Task: estimate the DFT-r2SCAN result for a two-dimensional (2D) nanosheet of WVSe2S2.
Answer: energy of mixing from WVS4 and WVSe4 as such sheets 3.788 meV/atom

Task: estimate the PET-OMat-S (machine-learned potential) result for a two-dimensional (2D) nanosheet of WVSeS3.
Answer: energy of mixing from WVS4 and WVSe4 as such sheets 1.309 meV/atom